Simulation summary

crystal  symmetry  case  method  remark  result  expt.
half-Heusler ScPtSn  -  wavelength: 633, thickness: 10  DFT (PBEsol)  -  CIELAB b* 0.00; C*ab 6; solar absorptance of a flat surface 54 %; T_vis (daylight, 10 nm thick film) 23 %; width of the photon-energy interval showing hyperbolic behaviour 0.00 eV; variation of reflectance R with polarisation at 633 nm 0 points  -
WMoTe3Se  Pm  -  r2SCAN meta-GGA  -  average electron effective mass 0.58 mₑ  -
orthorhombic SiSe2  -  -  mBJ  -  calculated TB-mBJ direct–fundamental bandgap difference ΔEg 0.20 eV  -
trigonal Mg2PbP2  P-3m1, trigonal  -  r2SCAN+rVV10  -  ΔEf -0.53 eV/atom  -
orthorhombic Zr2Si3  Pmmn, orthorhombic  -  r2SCAN meta-GGA  -  electron-phonon resistivity at 300 K along the direction of highest conductivity 16.56 μΩ·cm; ρ_max/ρ_min over crystal directions 2.58; electrical resistivity due to phonon scattering at 77 K, calculated with Ziman's formula and the r2SCAN functional 1.94 μΩ·cm; temperature coefficient of the phonon-limited resistivity at 300 K in r2SCAN 0.404 % per K; Drude relaxation time at 300 K (r2SCAN) 15.8 fs; r2SCAN plasma frequency 3.78 eV  -
rhombohedral CaThN2  R-3m, rhombohedral  -  a calculation of effective masses (r2SCAN on HSE06's structure, without spin-orbit coupling)  -  avg. mh* 2.05 mₑ; electron DOS mass 1.23 mₑ; lightest principal electron mass 0.44 mₑ; electron effective mass in the heaviest direction 0.52 mₑ; CB to CB+1 separation ΔE at the CBM k-point 2.94 eV; m*_DOS,h 8.68 mₑ  -
tetragonal LiAlS2  I-42d, tetragonal  -  DFT-LDA  -  inverse absorption coefficient α⁻¹ at 30.4 nm from time-dependent density functional theory 421.0 nm; inverse absorption coefficient α⁻¹ at 58.4 nm from time-dependent density functional theory 26.7 nm; TD-DFT reflectivity R at λ = 30.4 nm 0.15 %; TD-DFT reflectivity R at λ = 58.4 nm 5.8 %; ratio of the absorption depth at 30.4 nm to that at 58.4 nm 15.8  -
trigonal CoAs2O6  P-31m, trigonal  -  r2SCAN+U  -  calculated energy band gap 3.16 eV  -
CsBH4  P4/nmm  -  r2SCAN+rVV10  -  ρ_calc 2.94 g cm⁻³; energy above the lowest-energy combination of other phases -133 meV atom⁻¹; cohesive energy per atom 3.21 eV/atom  CsBH4 (fcc, Fm-3m): density 2.404 g/cm³ (298 K)
Be(N3)Cl  P2/c  -  r2SCAN meta-GGA  without LO-TO splitting  ω_max(Γ) 2426 cm⁻¹  -
tetragonal Ga4GeSiTe2  P-42c, tetragonal  -  HSE06 hybrid DFT  -  calculated energy band gap 1.11 eV  -
AuGaAl  F-43m  -  r2SCAN meta-GGA  -  solar absorptance of a flat surface 30 %; plasmonic quality factor −ε1/ε2 at 633 nm 0.72; optical reflectance for 633 nm light 55 %; T_vis (daylight, 10 nm thick film) 49 %; variation of reflectance R with polarisation at 633 nm 0 points  -
tetragonal CuGaGe2P4  I-42m, tetragonal  -  r2SCAN meta-GGA  -  net magnetization 0.00 Bohr magnetons per atom  -
spinel MgSc2S4  -  -  r2SCAN meta-GGA  -  ρ_calc 2.66 g cm⁻³; energy above the lowest-energy combination of other phases -14 meV atom⁻¹; cohesive energy per atom 5.15 eV/atom  -
cubic LaPo  Fm-3m, cubic  -  r2SCAN+rVV10  -  ΔEf -1.48 eV/atom  -
monoclinic LiSc(CN2)2  P2/m, monoclinic  -  r2SCAN+rVV10  without LO-TO splitting  ω_max(Γ) 2086 cm⁻¹  -